First-principles data

a Si dangling bond (backed by two Si and one O) near the interface of HfSiO4 on Si(001), 0.6 Å into the Si from interface 2, the lower (001) face of Si against HfSiO4, total charge 0, reaction: Si-H + HF → Si-F + H2; HISS (remark: one path at one site in one model; an end point may not be fully relaxed; more than one step, with one saddle converged; HSE06 and r2SCAN have different tops; not checked against measurements); energy of the transition state relative to the neutral passivated site alone and HF in the gas 0.90 eV
a Ge dangling bond (backed by two Ge and one O) near the interface of Al2O3 on Ge(001), 0.3 Å into the Ge from interface 2, the lower (001) face of Ge against Al2O3, total charge 0, reaction: Ge-H + HF → Ge-F + H2; RPBE (remark: one path at one site in one model; not checked against measurements); energy of the transition state relative to the neutral passivated site alone and HF in the gas 1.99 eV; reaction energy from separated reactants to separated products 0.26 eV